compound; case; functional; remark; result
α-quartz SiO2(0001) with 9.7 geminal silanols per nm²; O atom (bonded to O and Si of the surface) of adsorbed atomic O, coverage 0.70 per nm²; r2SCAN on r2SCAN+rVV10 geometries; "at best metastable, as a reacted form is lower; a bond of the surface opens"; atoms-in-molecules (AIM) charge on O in the ground state -0.82 e
adsorbed N2 on 4H-SiC(0001):OH with every surface Si site bearing one OH; coverage 1.02 per nm², intact; RPBE-D3//r2SCAN+rVV10; "not checked against measurements; an idealized termination"; energy of adsorption, negative when adsorption is favorable -0.11 eV
*CH3OH + *O → *CH3O + *OH on Ru(10-15); -; optB88-vdW//rev-vdW-DF2; "the same calculation in rev-vdW-DF2 missed its lab check; the barrier may be too low, as DFT didn't follow the whole path"; barrier height from the separately adsorbed reactants 0.45 eV
amorphous InGaZnO4 (cooled at 270 K/ps); "O atom (bonded to 2 Ga and 1 Zn; 2.58 Å from the defect) at an O vacancy holding one H (charge -1; as H on metal; the missing O was bonded to 2 In and 1 Ga; nearest metals Ga at 1.6 Å, In at 2.1 Å, In at 2.7 Å, Ga at 3.5 Å and Ga at 3.6 Å)"; LAK on r2SCAN geometries; "such values missed their lab check; a learned potential made the glass; it may ionize in a larger cell; metals trap two of the electrons, and in HSE06 such forms are almost never as stable as charge +1"; C_Q (e²qQ/h) of ¹⁷O 5.17 MHz
ZrO2 (Pca2₁) doped with Ce at 9.38% of the cation sublattice; stress-free, one quasi-random Zr29Ce3O64 cell, uniform polarization reversal with oxygen crossing the cation planes, through Pbcm; HSE06 on r2SCAN+rVV10 geometries; not checked against measurements; energy barrier to polarisation reversal, ΔEb 162.8 meV per formula unit
bare Mo(110) slab; "MoO2Cl2 adsorbed on a full inhibitor layer of N,N-dimethylaniline (bound by PhNMe2 → C8H10N* + ½ H2; 2.0 per nm²), less one molecule per cell,, 1.54 nm² cell"; rev-vdW-DF2//r2SCAN+rVV10; not checked against measurements; ΔE_ads for the molecularly adsorbed state (negative = stable) -4.22 eV
Li-Si co-doped wurtzite AlN with 12.5% Li and 25% Si on the cation sites; stress-free, one quasi-random Al30Si12Li6N48 cell; r2SCAN+rVV10; -; "volume per cation 20.13 Å3; c-to-a ratio 1.603; ⟨u⟩ 0.3807"
polar orthorhombic (Pca21) HfO2; (101) film at -3% biaxial strain, single domain, axis 1 the long one and 3 along the polarization as counted from fluorite; DFT (LDA); not checked against measurements; piezoelectric strain coefficient d33,f of a clamped thin film, normal to the film plane -5.16 pm/V